Computed values

formula; space group; theory; result
Li5Mg4SiAs3; P-42m; r²SCAN; formation energy -0.67 eV/atom
K₁₃Fe₄O₁₇; I4̄, #82; r²SCAN+U; calculated band gap 0.69 eV
Li₅SiN₃; Imm2, #44; r²SCAN; volume 8.4 Å³/atom
NiTcO₃; P1̄, #2; r²SCAN+U; density 6.57 g/cm³